Simulation summary

AuGaTeS (Cc, #9), temperature: 600, carriers: electrons, doping: 19; r²SCAN; mobility of electrons at 600 K by AMSET along the second-best axis: 56 cm²/(V s); share of polar phonons in the pure crystal's scattering of electrons at 600 K: 92 %; rate at which polar phonons scatter electrons in the pure crystal at 600 K: 65.4 per ps; mobility with 10¹⁹ electrons per cm³ at 600 K by AMSET: 40 cm²/(V s); conductivity with 10¹⁹ electrons per cm³ at 600 K by AMSET: 64 S/cm; peak power factor with electrons at 600 K by AMSET along the best axis: 29.5 μW/(cm K²)
LaBO<sub>3</sub> (Pnma, #62), temperature: 600, carriers: electrons, doping: 19; r²SCAN; mobility of electrons at 600 K by AMSET along the second-best axis: 0.0 cm²/(V s); share of polar phonons in the pure crystal's scattering of electrons at 600 K: 83 %; rate at which polar phonons scatter electrons in the pure crystal at 600 K: 1050.6 per ps; mobility with 10¹⁹ electrons per cm³ at 600 K by AMSET: 0.0 cm²/(V s); conductivity with 10¹⁹ electrons per cm³ at 600 K by AMSET: 0.00 S/cm; peak power factor with electrons at 600 K by AMSET along the best axis: 0.5 μW/(cm K²)
chalcopyrite CuAlTe<sub>2</sub>, temperature: 600, carriers: electrons, doping: 19; r²SCAN; mobility of electrons at 600 K by AMSET along the second-best axis: 80 cm²/(V s); share of polar phonons in the pure crystal's scattering of electrons at 600 K: 89 %; rate at which polar phonons scatter electrons in the pure crystal at 600 K: 39.2 per ps; mobility with 10¹⁹ electrons per cm³ at 600 K by AMSET: 50 cm²/(V s); conductivity with 10¹⁹ electrons per cm³ at 600 K by AMSET: 80 S/cm; peak power factor with electrons at 600 K by AMSET along the best axis: 53.5 μW/(cm K²)